With r2SCAN, we obtain for Mg7(HPO4)4(PO4)2 in No. 2 a ΔE_f of -2.56 eV atom⁻¹.

Calculations on the calcium beryllium antimonide CaBe2Sb2 in No. 164 with r2SCAN+rVV10 yield a computed band gap of 0.47 eV.

With r2SCAN+rVV10, we obtain for the lanthanum phosphide La2P in No. 225 an average volume per atom of 28.8 Å^3/atom.

Calculations on the Ac-Tl-In compound Ac2TlIn in No. 221 with r2SCAN+rVV10 yield a net magnetization of 0.00 μB per atom.

Calculations on the titanium palladium germanide TiPdGe in No. 216 with r2SCAN yield a computed smallest direct gap of 1.59 eV.

Calculations on the sodium gallium fluoride NaGa2F7 in No. 1 with r2SCAN yield a ΔE_f of -2.90 eV atom⁻¹.

Calculations on LiMg6Zn2ScO10 in No. 12 with HSE06 yield a computed smallest direct gap of 5.60 eV.

Calculations on the lithium lead fluoride Li2PbF6 in No. 162 with r2SCAN+rVV10 yield a highest hole effective mass in any crystal direction of 15.81 m₀, a separation ΔE between the top valence band and the next lower band at the hole band edge of 0.44 eV, a closest approach in energy of the next band to the lowest conduction band in the vicinity of the CBM of 5.00 eV and a minimum splitting between the top two valence bands near the VBM of 0.00 eV.